DFT (r2SCAN) run on AgIrBa2N [P4/mmm, #123], neutral Ba vacancy defect, 30-atom cell finished: largest displacement magnitude among host-lattice atoms = 0.486 Å
HISS run on CuCo [R-3m, #166], (10-11) surface, 4.3 Å film (remark: doubtful: it includes the strain energy of another functional's geometry) finished: surface energy per unit area = 1.56 J/m^2
mBEEF run on Na4H8InBO8Cl2 [P-4m2, #115] (remark: doubtful) finished: hole eff. mass (directional harmonic avg.) = 7.970 m0
DFT (r2SCAN) run on Pt3TeS2Se3 [Cm, #8] finished: D(E) averaged from about 0.4 eV below to about 0.4 eV above EF = 0.196 states/eV per atom
DFT (PBEsol) run on Ti4Sr4O11 [Pmm2, #25], neutral O vacancy defect (site 5 of 5), 38-atom cell (remark: doubtful) finished: net spin magnetisation per cell = 2.613 μB
AM05 run on MgZnSiO4 [Cm] finished: calculated largest energy gap near the Fermi level = 2.369 eV, calculated occupied-unoccupied gap = 2.369 eV
r2SCAN+SOC run on Cu2LaGeSi [I4mm, #107] finished: D(E) averaged from about 0.4 eV below to about 0.4 eV above EF = 0.272 states/eV per atom
N12 run on Bi3SbSe6 [P21/m, #11], (010) surface, 8.2 Å film finished: conduction band minimum below the vacuum level = 3.62 eV
DFT (PBEsol) run on ordered Hf0.2Ti0.8C [C2/m, #12], (100) surface, 8.9 Å film finished: calculated band gap = 0.00 eV
hybrid DFT (HSE06) run on rock-salt NbC, Pt replacing Nb, 1 in 27 finished: D(E) averaged from about 0.4 eV below to about 0.4 eV above EF = 0.312 states/eV per atom
vdW-DF3-opt1 run on ZnIr5Nb4 [P4/mmm, #123] finished: calculated band gap = 0.00 eV
DFT (r2SCAN) run on VS [P-6m2, #187], In replacing vanadium, 1 in 18 finished: D(E) averaged from about 0.4 eV below to about 0.4 eV above EF = 0.729 states/eV per atom
MS-PBEl run on HfZr3Sb2P2 [P3m1], neutral Zr vacancy (site 1 of 3), 32-atom cell finished: D(E) averaged from about 0.4 eV below to about 0.4 eV above EF = 0.447 states/eV per atom
DFT (PBEsol) run on Ru2Ba3O7 [I4/mmm, #139], Cl replacing O (site 2 of 3), 3.57% Cl finished: D(E) averaged from about 0.4 eV below to about 0.4 eV above EF = 0.561 states/eV per atom, spin polarization around the Fermi energy = -9.34 %, net spin magnetisation per cell = 10.14 μB, maximum site-projected spin moment = 0.834 μB
r2SCAN+SOC run on ScTe [P4/nmm, #129], (110) surface, 14.1 Å film finished: work function = 3.46 eV
DFT (r2SCAN) run on Mo2Nb2CN3 [P3m1, #156], vanadium replacing Nb (site 2 of 2), 12.5% V finished: length of lattice vector a = 2.915 Å, lattice parameter c = 11.43 Å, average distance from the dopant site to its 6 nearest neighbors = 2.203 Å, change in average atomic volume = -1.098 %